Computed values

Within r²SCAN, Lu9ZnGa2 (Cmmm) is found to have a θ_D from the mean sound velocity of 224.2 K.
Ti3CrN4 (R-3m) was studied in r²SCAN (remark: doubtful: it includes the strain energy of another functional's geometry), where its heat of formation equals -1.66 eV per atom.
Within HSE06, MgYRh2Ga2 (P-3m1) is found to have a mean atomic volume of 17.6 Å³ per atom.
PdAg (Pmmn) was studied in r²SCAN, where its lattice parameter along the a axis equals 2.824 Å, its b equals 4.021 Å, its unit-cell parameter c equals 5.633 Å, its calculated density equals 11.12 g/cc and its average distance from each atom to its closest neighbor equals 2.775 Å.
Mg2ZrCu (P4/mmm) was studied in PBEsol, where its heat of formation equals 0.01 eV per atom.
Mg5ZnS2Te4 (P3m1) was studied in PET-MAD-S 1.6 (machine-learned potential), where its lowest q = 0 optical phonon frequency ν_opt (minus sign if imaginary) equals 23.25 1/cm.
Within optB88-vdW, Ta5Mn (Cmmm) (-4.5% biaxial strain in the (001) plane) is found to have a near-Fermi-level density of states (DOS, window half-width ≈ 0.2 eV) of 0.996 states/eV per atom.
ordered Cs1.5K0.5PdH2 (Amm2) was studied in PBEsol (remark: without LO-TO splitting), where its top zone-centre optical mode equals 1729 1/cm.
Within PBEsol, BaAlGe (P-6m2) (remark: without LO-TO splitting) is found to have a top zone-centre optical mode of 340 1/cm.
Within HSE06, ordered ScP0.5As0.5 (P63/mmc) is found to have a near-Fermi-level density of states (DOS, window half-width ≈ 0.2 eV) of 0.099 states/eV per atom, a shear modulus (VRH average) of 67.30 GPa, a Hill Young's modulus E_H of 164.3 GPa, a C11 of 172.6 GPa, a C12 of 54.06 GPa and a C13 of 59.03 GPa.
Bi2O2Se (I4/mmm) (+0.75% uniaxial strain along [100]) was studied in PBEsol, where its calculated minimum vertical band gap equals 1.355 eV.
Within PBEsol, NbTaGe (I4/mmm) is found to have a lowest q = 0 optical phonon frequency ν_opt (minus sign if imaginary) of 92.47 1/cm.
AgYPo2 (P4/mmm) was studied in PET-MAD-S 1.6 (machine-learned potential), where its relative energy E_rel (reference: R-3m ordering) equals 62.58 meV per atom.
Within PET-MAD-S 1.6 (machine-learned potential), La4Ir3Zn (Pmm2) (+1.5% uniaxial strain along [100]) is found to have a mean atomic volume of 24.4 Å³ per atom.
Within HSE06, β-SnS (Cmcm) (+1.6% uniaxial strain along [010]) is found to have a 50th-percentile optical transition energy of 3.335 eV.
Within HSE06, Ti2NbSn (P42/mmc) is found to have a total magnetic moment per atom of 0.67 Bohr magnetons per atom.